Simulation summary

| crystal | space group | theory | remark | net magnetic moment μ [μB per atom] |
|---|---|---|---|---|
| hexagonal silver tantalum sulfide AgTa2S4 | P63/mmc, hexagonal | r2SCAN+rVV10 | - | 0.00 |
| orthorhombic NiSeS | Imma, orthorhombic | DFT (r2SCAN) | - | 0.00 |
| triclinic CsLa8AlTi3Ta8O40 | P-1, triclinic | DFT (r2SCAN) | - | 0.00 |
| LiAg3Ge2O6 | P63/mcm | DFT (r2SCAN) | - | 0.00 |
| trigonal strontium tin sulfide Sr2SnS3 | P-3m1, trigonal | HSE06+D3 | - | 0.00 |
| Sc5Zr2Ta3Os10 | I4/mmm | DFT (r2SCAN) | - | 0.00 |
| monoclinic ordered Cu2Sn0.125Si0.875O3 | Pm, monoclinic | B3LYP | - | 0.00 |
| orthorhombic thulium silver sulfide TmAgS2 | Pnma, orthorhombic | DFT (r2SCAN) | 4f moments left out | 0.00 |
| rhombohedral NaSc3Ga4Hf2N10 | R3m, rhombohedral | DFT (r2SCAN) | - | 0.00 |
| orthorhombic W3Se5S | Cmc21, orthorhombic | HSE06+D3 | - | 0.00 |
| BiCuO2 | P21/m | optB86b-vdW | - | 0.00 |
| tetragonal bismuth iron oxide BiFeO4 | I41md, tetragonal | r2SCAN+U+rVV10 | - | 0.00 |
| rhombohedral Ra2ZnTeO6 | R-3m, rhombohedral | DFT (r2SCAN) | - | 0.00 |
| Y6Ge4SiTe | Pmmn | DFT (r2SCAN) | - | 0.00 |
| orthorhombic Cu24Ge7Se | Imm2, orthorhombic | DFT (r2SCAN) | - | 0.00 |
| orthorhombic YTh2GeSi4 | Amm2, orthorhombic | hybrid DFT (HSE06) | - | 0.00 |
| Zr3TiIn4Si6Te2 | Amm2 | r2SCAN+rVV10 | - | 0.00 |
| hexagonal titanium copper carbide Ti4CuC3 | P63/mmc, hexagonal | DFT (r2SCAN) | the magnetic order is undecided | 0.06 |
| Cu11O12 | P-1 | r2SCAN+U+rVV10 | - | 0.00 |
| Ruddlesden-Popper SrLa2Al2O7 | - | DFT (r2SCAN) | - | 0.00 |
| Ru3IrGaGe3 | R3 | DFT (r2SCAN) | - | 0.00 |
| orthorhombic IrAsS | Pmn21, orthorhombic | DFT (r2SCAN) | - | 0.00 |
| rhombohedral zinc titanium nitride ZnTi2N3 | R3m, rhombohedral | DFT (r2SCAN) | - | 0.00 |
| monoclinic Cs2RbCuWTeS4 | P21/m, monoclinic | r2SCAN+rVV10 | - | 0.00 |
| orthorhombic lanthanum aluminum oxide La3AlO6 | Cmc21, orthorhombic | hybrid DFT (HSE06) | - | 0.00 |
| tetragonal Hf-Os-Ag compound Hf6Os5Ag2 | I4/mmm, tetragonal | DFT (r2SCAN) | - | 0.00 |
| orthorhombic hafnium tin sulfide HfSnS3 | Pnma, orthorhombic | DFT (r2SCAN) | - | 0.00 |
| tetragonal Re-Ag-Al compound ReAg63Al8 | I4/mmm, tetragonal | DFT (r2SCAN) | - | 0.00 |
| monoclinic ordered SrZr0.5Ti0.5O3 | P21/c, monoclinic | DFT (r2SCAN) | - | 0.00 |
| tetragonal MgGa2SiP4 | I-4, tetragonal | DFT (r2SCAN) | - | 0.00 |
| trigonal Ni-Au-In-Sn compound NiAu17In9Sn9 | P31m, trigonal | DFT (r2SCAN) | - | 0.00 |
| cubic sodium lead tin telluride NaPb8Sn18Te27 | Fm-3m, cubic | DFT (r2SCAN) | - | 0.00 |